{"formula": "scandium rhodium phosphide ScRhP", "sg": "No. 62", "xc": "r2SCAN+rVV10", "ωp,mid/ωp,max (principal values)": 0.98, "solar absorptance of a flat surface [%]": 52, "luminous transmittance in daylight (10 nm film) [%]": 27, "−Re(ε)/Im(ε) at a wavelength of 633 nm": 0.00, "reflectance at 633 nm [%]": 48, "reflectivity difference ΔR between polarisations at λ = 633 nm [points]": 3}
{"formula": "hafnium zirconium nitride HfZrN", "sg": "No. 31", "xc": "DFT (r2SCAN)", "ωp,mid/ωp,max (principal values)": 0.69, "solar absorptance of a flat surface [%]": 50, "luminous transmittance in daylight (10 nm film) [%]": 36, "−Re(ε)/Im(ε) at a wavelength of 633 nm": 0.00, "reflectance at 633 nm [%]": 46, "reflectivity difference ΔR between polarisations at λ = 633 nm [points]": 12}
{"formula": "Ca-Au compound Ca₃Au₄", "sg": "No. 148", "xc": "r2SCAN+rVV10", "ωp,mid/ωp,max (principal values)": 0.96, "solar absorptance of a flat surface [%]": 38, "luminous transmittance in daylight (10 nm film) [%]": 32, "−Re(ε)/Im(ε) at a wavelength of 1550 nm": 0.84, "reflectance at 1550 nm [%]": 78, "reflectivity difference ΔR between polarisations at λ = 1550 nm [points]": 13}
{"formula": "barium niobium oxide Ba₃Nb₁₆O₂₃", "sg": "No. 65", "xc": "DFT (r2SCAN)", "ωp,mid/ωp,max (principal values)": 0.53, "solar absorptance of a flat surface [%]": 60, "luminous transmittance in daylight (10 nm film) [%]": 40, "−Re(ε)/Im(ε) at a wavelength of 633 nm": 0.00, "reflectance at 633 nm [%]": 42, "reflectivity difference ΔR between polarisations at λ = 633 nm [points]": 12}
{"formula": "BaRh3Ga2", "sg": "P6/mmm", "xc": "DFT (r2SCAN)", "ωp,mid/ωp,max (principal values)": 0.48, "solar absorptance of a flat surface [%]": 39, "luminous transmittance in daylight (10 nm film) [%]": 36, "−Re(ε)/Im(ε) at a wavelength of 633 nm": 0.32, "reflectance at 633 nm [%]": 52, "reflectivity difference ΔR between polarisations at λ = 633 nm [points]": 39}
{"formula": "scandium sulfide Sc₆S₅", "sg": "No. 12", "xc": "DFT (r2SCAN)", "ωp,mid/ωp,max (principal values)": 0.99, "solar absorptance of a flat surface [%]": 35, "luminous transmittance in daylight (10 nm film) [%]": 48, "−Re(ε)/Im(ε) at a wavelength of 633 nm": 1.10, "reflectance at 633 nm [%]": 69, "reflectivity difference ΔR between polarisations at λ = 633 nm [points]": 3}
{"formula": "Mg-Cd compound Mg₅Cd₆", "sg": "No. 65", "xc": "DFT (r2SCAN)", "ωp,mid/ωp,max (principal values)": 0.98, "solar absorptance of a flat surface [%]": 16, "luminous transmittance in daylight (10 nm film) [%]": 16.3, "−Re(ε)/Im(ε) at a wavelength of 555 nm": 1.97, "reflectance at 555 nm [%]": 85, "reflectivity difference ΔR between polarisations at λ = 555 nm [points]": 2}
{"formula": "bismuth copper sulfide Bi₅Cu₄S₁₀", "sg": "No. 12", "xc": "DFT (r2SCAN)", "ωp,mid/ωp,max (principal values)": 0.81, "solar absorptance of a flat surface [%]": 64, "luminous transmittance in daylight (200 nm film) [%]": 0.00, "−Re(ε)/Im(ε) at a wavelength of 555 nm": 0.00, "reflectance at 555 nm [%]": 40, "reflectivity difference ΔR between polarisations at λ = 555 nm [points]": 4}
{"formula": "yttrium germanide Y₃Ge₂", "sg": "No. 127", "xc": "DFT (r2SCAN)", "ωp,mid/ωp,max (principal values)": 1, "solar absorptance of a flat surface [%]": 53, "luminous transmittance in daylight (10 nm film) [%]": 29, "−Re(ε)/Im(ε) at a wavelength of 633 nm": 0.00, "reflectance at 633 nm [%]": 46, "reflectivity difference ΔR between polarisations at λ = 633 nm [points]": 0}
{"formula": "calcium nickel phosphide Ca₂Ni₇P₄", "sg": "No. 31", "xc": "DFT (r2SCAN)", "ωp,mid/ωp,max (principal values)": 0.61, "solar absorptance of a flat surface [%]": 45, "luminous transmittance in daylight (10 nm film) [%]": 34, "−Re(ε)/Im(ε) at a wavelength of 633 nm": 0.19, "reflectance at 633 nm [%]": 55, "reflectivity difference ΔR between polarisations at λ = 633 nm [points]": 7}
{"formula": "hexagonal FeGe", "sg": "P6/mmm", "xc": "DFT (r2SCAN)", "ωp,mid/ωp,max (principal values)": 1, "solar absorptance of a flat surface [%]": 46, "luminous transmittance in daylight (10 nm film) [%]": 22.7, "−Re(ε)/Im(ε) at a wavelength of 555 nm": 0.00, "reflectance at 555 nm [%]": 54, "reflectivity difference ΔR between polarisations at λ = 555 nm [points]": 12}
{"formula": "omega-IrCu₂Al₇", "xc": "DFT (r2SCAN)", "ωp,mid/ωp,max (principal values)": 1, "solar absorptance of a flat surface [%]": 39, "luminous transmittance in daylight (10 nm film) [%]": 13, "−Re(ε)/Im(ε) at a wavelength of 532 nm": 0.0244, "reflectance at 532 nm [%]": 61, "reflectivity difference ΔR between polarisations at λ = 532 nm [points]": 6}
{"formula": "La-Ni-Ga compound La₃Ni₂Ga₃", "sg": "No. 12", "xc": "DFT (r2SCAN)", "ωp,mid/ωp,max (principal values)": 0.98, "solar absorptance of a flat surface [%]": 41, "luminous transmittance in daylight (10 nm film) [%]": 23, "−Re(ε)/Im(ε) at a wavelength of 633 nm": 0.12, "reflectance at 633 nm [%]": 57, "reflectivity difference ΔR between polarisations at λ = 633 nm [points]": 7}
{"formula": "chromium boride CrB₄", "sg": "No. 58", "xc": "DFT (r2SCAN)", "ωp,mid/ωp,max (principal values)": 0.81, "solar absorptance of a flat surface [%]": 53, "luminous transmittance in daylight (10 nm film) [%]": 26, "−Re(ε)/Im(ε) at a wavelength of 633 nm": 0.00, "reflectance at 633 nm [%]": 46, "reflectivity difference ΔR between polarisations at λ = 633 nm [points]": 13}
{"formula": "scandium oxide Sc₄O", "sg": "No. 141", "xc": "r2SCAN+rVV10", "ωp,mid/ωp,max (principal values)": 1, "solar absorptance of a flat surface [%]": 46, "luminous transmittance in daylight (10 nm film) [%]": 38, "−Re(ε)/Im(ε) at a wavelength of 633 nm": 0.27, "reflectance at 633 nm [%]": 52, "reflectivity difference ΔR between polarisations at λ = 633 nm [points]": 2}
{"formula": "Sc₃Sb₂Se", "sg": "No. 12", "xc": "DFT (r2SCAN)", "ωp,mid/ωp,max (principal values)": 1, "solar absorptance of a flat surface [%]": 59, "luminous transmittance in daylight (10 nm film) [%]": 37, "−Re(ε)/Im(ε) at a wavelength of 633 nm": 0.00, "reflectance at 633 nm [%]": 38, "reflectivity difference ΔR between polarisations at λ = 633 nm [points]": 1}